First-principles data

La<sub>2</sub>Au<sub>4</sub>AgSn<sub>3</sub> (space group P-4m2); r2SCAN; energy of formation: -0.63 eV/atom
Y<sub>3</sub>CuAg<sub>2</sub>Al<sub>3</sub> (space group P-62m); r2SCAN; energy of formation: -0.49 eV/atom